Task: estimate the MS-B86bl result for the (110) surface plane of Pt2BaAs (I-42d) (t_film = 5.5 Å).
Answer: computed energy gap 0.00 eV

Task: estimate the DFT (PBEsol) result for the (110) surface plane of CuY3O6 (P-1) (t_film = 8.6 Å).
Answer: computed minimum direct band gap 0.762 eV

Q: What does r2SCAN+SOC give for the Au(Ag) defect in Ag3Pt (Pm-3m) (substitution level 1/24)?
A: The DOS within ~0.4 eV of EF is 0.339 states/eV per atom.

Task: estimate the HSE06 hybrid DFT result for the (010) surface plane of Zr8N2O (C2/m) (t_film = 7.6 Å).
Answer: WF 2.91 eV

Task: estimate the LDA (VWN) result for the (110) surface of IrNiGe2 (Pmc21) (9.1 Å film) (remark: doubtful: it includes the strain energy of another functional's geometry).
Answer: specific surface energy 1.63 J/m²

Task: estimate the EV93 result for a thin film exposing the (110) face of PtRh8 (parent-cubic {100} orientation, thickness of about 11 Å, with replacement of the outermost rhodium by iridium).
Answer: DOS within ~0.2 eV of EF 1.349 states/eV per atom

Task: estimate the MACE-MPA-0+D3(BJ) (machine-learned potential) result for the Ge(Ga) defect (site 2 of 2) in ordered In0.4Ga0.6Sb (F222) (substitution level 1/9).
Answer: substitution energy 0.81 eV

Task: estimate the r2SCAN meta-GGA result for a thin film exposing the (11-20) face of CoFe2Mn (~7 Å thick).
Answer: computed energy gap 0.00 eV

Q: What does DFT (PBEsol) give for the neutral Ca(i) defect in RuCaO4 (I41) (24-site supercell, all Δμ = 0 relative to the elemental phases) (remark: doubtful)?
A: The ΔEf is -3.39 eV.

Task: estimate the TM result for Ti4Si2CdSb5 (Cm) (far pair).
Answer: DOS within ~0.4 eV of EF 0.580 states/eV per atom

Q: What does rev-vdW-DF2 give for Mo substituting for W (next to 6 Te) in W2V2S5Te3 (P3m1) (1 in 6)?
A: The DOS within ~0.4 eV of EF is 0.385 states/eV per atom, the spin polarization near the Fermi level is -20.36 %, the net spin magnetic moment per cell is 4.415 μ_B and the maximum local spin moment is 0.750 μ_B.

Q: What does HSE06 hybrid DFT give for the (100) surface of Zn2VO4 (C2/m) (10.2 Å film) (remark: doubtful: it includes the strain energy of another functional's geometry)?
A: The specific surface energy is 0.51 J/m².